When a freestanding 1.48-nm-thick (01-12)-oriented thin film of Al3Pt2 (space group P-3m1) (21-layer slab at 300 K, current in the [01-1-1] direction) is calculated with PBEsol + non-self-consistent spin-orbit coupling on rescaled r2SCAN geometries (remark: not checked against measurements), the ballistic conductance per unit width is 4.46 G₀/nm, the ballistic electrical conductance divided by cross-section area is 0.234 ×10¹⁵ S/m², the ratio of ballistic conductance per cross-sectional area to that of the bulk is 0.548 and the σ/σ_bulk (same constant τ) is 0.224.